First-principles data

- Be3Cd2STe4 (Cm): DFT-r2SCAN volume 25.1 Å³/atom